DFT results

CuSbSe (P2$_{1}$3), manganese at the copper position, 12.5% Mn doping; DFT-PBEsol; cell parameter a: 6.201 Å; average of the 6 shortest interatomic distances from the doping site: 2.502 Å; ΔV$_{atom}$/V$_{atom}$: -0.755 %
Sn$_{3}$CdMg$_{2}$O$_{6}$ (P1), sulfur at the oxygen position (site 2 of 3), substituted fraction x = 1/12; r2SCAN+D3(BJ); cell parameter a: 5.494 Å; unit-cell parameter b: 5.475 Å; c: 7.970 Å; average of the 4 shortest interatomic distances from the doping site: 2.465 Å; ΔV$_{atom}$/V$_{atom}$: 1.916 %
GaIrFeHf (F-43m); DFT-r2SCAN; cell parameter a: 6.149 Å
MgZn2O3 (Amm2), Al substituting for Zn (site 3 of 4), 1 in 8; r2SCAN+rVV10; cell parameter a: 4.318 Å; unit-cell parameter b: 3.441 Å; c: 17.94 Å; average of the 5 shortest interatomic distances from the doping site: 1.886 Å; ΔV$_{atom}$/V$_{atom}$: 0.023 %
HfNbCN (P4mm), P substituting for N (site 1 of 4), 25% P; DFT-r2SCAN; cell parameter a: 3.201 Å; c: 19.51 Å; average of the 6 shortest interatomic distances from the doping site: 2.658 Å; ΔV$_{atom}$/V$_{atom}$: 8.497 %
Hf2AlGe4 (P-4m2), Mn substituting for Hf, 1 in 8; DFT-r2SCAN; cell parameter a: 3.739 Å; c: 9.249 Å; average of the 10 shortest interatomic distances from the doping site: 2.826 Å; ΔV$_{atom}$/V$_{atom}$: -0.827 %
PtHfSi (Pnma), scandium at the hafnium position, substituted fraction x = 1/8; DFT-r2SCAN; cell parameter a: 6.567 Å; unit-cell parameter b: 3.892 Å; c: 7.526 Å; average of the 15 shortest interatomic distances from the doping site: 3.037 Å; ΔV$_{atom}$/V$_{atom}$: 0.195 %
AlAgAu$_{2}$ (P4/mmm); DFT-r2SCAN; cell parameter a: 3.101 Å; c: 6.941 Å
Cd$_{4}$Se$_{3}$Te (Pm), chlorine at the selenium position (site 3 of 3), substituted fraction x = 1/12; DFT-r2SCAN; cell parameter a: 7.222 Å; unit-cell parameter b: 4.442 Å; c: 7.680 Å; average of the 4 shortest interatomic distances from the doping site: 2.834 Å; ΔV$_{atom}$/V$_{atom}$: 1.386 %
Ga$_{2}$Hf (Cmmm); DFT-r2SCAN; cell parameter a: 3.945 Å; unit-cell parameter b: 12.76 Å; c: 4.091 Å
Y4Pd3Ge (Pmm2); DFT-r2SCAN; cell parameter a: 3.900 Å; unit-cell parameter b: 4.339 Å; c: 10.71 Å
Hf6TiC4N3 (R3m), H substituting for N (site 3 of 3), 1 in 12; DFT-r2SCAN; cell parameter a: 3.228 Å; c: 55.01 Å; average of the 6 shortest interatomic distances from the doping site: 2.350 Å; ΔV$_{atom}$/V$_{atom}$: 0.005 %